Computed values

[r²SCAN] Mo (Im-3m), W_Mo center: defect relaxation volume (216-site supercell) = 0.3 Å3, d_min(defect–Mo) = 2.73 Å, net atomic charge of the W defect atom from Bader analysis = -0.18 e
[r2SCAN-D4//ωB97X-D3(BJ)] gas-phase dissociative ionization e⁻ + AlMe(NH3) → AlMe⁺ + NH3 + 2 e⁻ (remark: not checked against measurements): thermochemical threshold Eth(0 K) = 8.04 eV